Computed values

r2SCAN gives a Fe₃SiV₂(10-10) slab (space group P6₃/mmc) (4.0 Å thick) (remark: doubtful) a density of states within about 0.2 eV of the Fermi level of 0.666 states/eV per atom, a spin polarisation near the Fermi level of -5.15 % and a largest spin moment on one atom of 3.161 μB.